trigonal TiSn2Se6 (P-3m1, #164), neutral antisite tin on the titanium sublattice, 36-atom simulation cell by HSEsol => calculated energy gap between occupied and unoccupied states 0.100 eV
trigonal MoSSe (P3m1, #156), neutral vacancy on the selenium sublattice (site 4 of 4), 36-atom simulation cell by PBE => calculated energy gap between occupied and unoccupied states 0.197 eV
monoclinic Ga2Al2SiO8 (Cm, #8), nitrogen incorporated on the oxygen sublattice (next to 2 Al and 1 Si), 6.25% N doping by PBEsol => calculated energy gap between occupied and unoccupied states 1.131 eV
monoclinic In3GaAl3As7 (Cm, #8) by PBEsol => calculated energy gap between occupied and unoccupied states 0.135 eV
Li4PbSe2I2 (P4/mmm), neutral Pb-on-I antisite (4-fold site), 36-atom cell by HSEsol => calculated energy gap between occupied and unoccupied states 0.000 eV, largest on-site spin moment 0.220 Bohr magnetons
tetragonal Pt2NCl (P-4m2, #115), bromine incorporated on the chlorine sublattice, 1 of 8 replaced by PBEsol => calculated energy gap between occupied and unoccupied states 0.000 eV
orthorhombic RuNiSi2 (Pmn2_1, #31), neutral vacancy on the ruthenium sublattice, 32-atom simulation cell by LDA => calculated energy gap between occupied and unoccupied states 0.000 eV
ilmenite-type MnSnO3 (R-3) by PBE => calculated energy gap between occupied and unoccupied states 0.134 eV
orthorhombic ordered Si0.5Ge0.5 (Imm2, #44), -1% in-plane biaxial strain, (001)-oriented (hexagonal parent {10-10}) by PBE => calculated energy gap between occupied and unoccupied states 0.046 eV
tetragonal Pb3SnSeTe3 (P4/mmm, #123) by r2SCAN => calculated energy gap between occupied and unoccupied states 0.061 eV
monoclinic ordered Ge0.25Si0.75 (Cm, #8), arsenic incorporated on the germanium sublattice (site 2 of 2), 12.5% As doping by SCAN => calculated energy gap between occupied and unoccupied states 0.000 eV
C, boron at a substitutional site in a sheet, 5.56% B doping by r2SCAN+rVV10 (remark: doubtful: the moment doesn't fit the electron count, so bands are partly filled on this k-mesh) => calculated energy gap between occupied and unoccupied states 0.000 eV